aqueous [Sn(CH3N5)(OH)(H2O)2]⁺, distorted seesaw, singlet, ligand bound by 1 ring N, protonated at ring N; ligand, in any protonation state: 5-aminotetrazolate
functional: ωB97M-V/SMD//B3LYP-D4 with no outer waters
intrinsic atomic orbital charge on Sn: 1.11 e
intrinsic atomic orbital charge on the 5-aminotetrazolate ligand: 0.21 e
intrinsic atomic orbital charge on the hydroxide ligand: -0.56 e
mean intrinsic atomic orbital charge per water ligand: 0.12 e
intrinsic atomic orbital charge on the most positive H: 0.429 e

aqueous [Sn(H2O)6]4+ complex, singlet octahedral complex
functional: ωB97M-V/SMD//B3LYP-D4 with no outer waters
intrinsic atomic orbital charge on Sn: 2.19 e
mean intrinsic atomic orbital charge per water ligand: 0.30 e
intrinsic atomic orbital charge on the most positive H: 0.482 e